DFT results

According to r2SCAN meta-GGA, a self-trapped electron polaron in Ca$_{3}$InP$_{3}$ in Pnma, no. 62 (remark: no self-trapped carrier was found) has a polaron stabilization energy of 0.00 eV. At the r2SCAN meta-GGA level, a self-trapped hole in Ir3Si5 in P21/c (remark: no self-trapped carrier was found) shows a polaron stabilization energy of 0.00 eV. According to r2SCAN meta-GGA, a self-trapped hole in LaBiCu2O2S2 in P4mm (remark: no self-trapped carrier was found) has a polaron stabilization energy of 0.00 eV. At the r2SCAN meta-GGA level, a self-trapped hole (STH) in BeS$_{4}$Zn$_{3}$ in I$\bar{4}$2m, no. 121 (remark: no self-trapped carrier was found) shows a polaron stabilization energy of 0.00 eV. At the r2SCAN+rVV10 level, a self-trapped hole (STH) in AgCu$_{2}$NbSe$_{4}$ in P$\bar{4}$2m, no. 111 (remark: no self-trapped carrier was found) shows a polaron stabilization energy of 0.00 eV. According to r2SCAN meta-GGA, a self-trapped electron polaron in Bi$_{2}$DyIO$_{4}$ in P4/mmm, no. 123 (remark: no self-trapped carrier was found) has a polaron stabilization energy of 0.00 eV. At the r2SCAN meta-GGA level, a self-trapped electron in SmOF in R-3m (remark: the carrier may be free) shows a polaron stabilization energy of 0.60 eV, an energy level below the conduction band minimum of 1.70 eV and a structural distortion energy ΔE$_{dist}$ of 1.10 eV. According to r2SCAN meta-GGA, a self-trapped hole in Bi2Ti4O11 in C2/c has a polaron stabilization energy of 0.21 eV, a level position above the VBM of 0.83 eV and a structural distortion energy ΔE$_{dist}$ of 0.62 eV. At the r2SCAN meta-GGA level, a self-trapped hole in ZnIn2SnP4 in I-42m (remark: no self-trapped carrier was found) shows a polaron stabilization energy of 0.00 eV. At the r2SCAN meta-GGA level, a self-trapped electron polaron in Nb$_{3}$Sb$_{2}$Te$_{5}$ in I$\bar{4}$3m, no. 217 (remark: no self-trapped carrier was found) shows a polaron stabilization energy of 0.00 eV. According to r2SCAN meta-GGA, a self-trapped electron in K4SnO4 in P-1 (remark: no self-trapped carrier was found) has a polaron stabilization energy of 0.00 eV. According to r2SCAN meta-GGA, a self-trapped hole (STH) in stannite-type CuInSe$_{4}$Zn$_{2}$ (remark: no self-trapped carrier was found) has a polaron stabilization energy of 0.00 eV.